r2SCAN predicts that V2O5 (Pnnm) has a D_calc of 3.32 g cm⁻³, an E_compound − E_competing phases of 11 meV/atom and a cohesion energy of 5.83 eV atom⁻¹. Experiment gives V2O5 (Pmmn) a cohesive energy of 5.56 eV per atom. Experiment gives V2O5 (rhombic, Pmmn) a density of 3.357 g/cm³ (291 K).

r2SCAN predicts that FeB3 (Pmm2) has a max. atomic moment of 0.58 Bohr magnetons, a μ_0M_s of 0.05 T, an absolute DOS spin polarization at EF of 3 % and a lowest energy among non-FM spin configurations, referenced to FM of -19 meV per magnetic atom.